First-principles data

LiSrAs(013) (space group Pnma, orthorhombic) by r2SCAN+rVV10 → surface formation energy 0.88 J m⁻²
Gd2MgHfO6 (space group Ibca, orthorhombic) by HSE06, on the structure from r2SCAN → electronic part of the relative permittivity (εel) 3.65
LiGe10MoTe8Se4 (space group P3m1) by HSE06 → computed electronic band gap 0.66 eV
TlZn3Be8Te12 (space group P1, triclinic) by r2SCANh → E_form -0.45 eV/atom
Hf2NbSi2(210) (space group P4/mbm, tetragonal) by r2SCAN → workfunction 4.11 eV
Al4Ge3Sb4SiO24 (space group Pmm2) by r2SCAN+rVV10 → ρ 5.84 g cm⁻³, formation energy ΔEcp relative to the most competing phases 15 meV per atom, crystal binding energy relative to isolated atoms 5.41 eV/atom
PaNi5(21-30) (space group P6/mmm, hexagonal) by r2SCAN → workfunction 3.92 eV
La3Sb2Te3 (space group P6_3/mcm, hexagonal), face: (0 0 1) by PBEsol, with faces that a learned potential relaxed and DFT didn't → 5 nm particle formation energy from slabs optimized with a machine learning potential rather than DFT -1.151 eV/atom
Zn5HfV5BO21 (space group P1, triclinic) by r2SCANh → computed electronic band gap 2.84 eV
CrB-type NbB (space group Cmcm), (001) surface by r2SCAN → workfunction 3.41 eV; vs measured: NbB (Cmcm): work function 3.61 eV (298 K)
Ta12Nb12Sn7C12 (space group P-6m2, hexagonal) by r2SCAN → E_form -0.53 eV/atom
KBiO2 (space group C2/c, monoclinic) by BEEF-vdW → total magnetic moment per atom 0.00 μB per atom
Mg4Ga2N(001) (space group I4_1/amd, tetragonal) by r2SCAN → surface formation energy 1.00 J m⁻²
AlAsO4 (space group P21/c), neutral O vacancy by r2SCAN → total magnetic moment change ΔM upon vacancy formation 0.00 μB
Bi3B4Br5(01-1) (space group P1, triclinic) by r2SCAN+rVV10 → surface formation energy 0.19 J m⁻²
Cd(OH)Cl (space group P6_3mc, hexagonal) by r2SCAN+rVV10 → modulus of rigidity 19 GPa, tensile modulus 50 GPa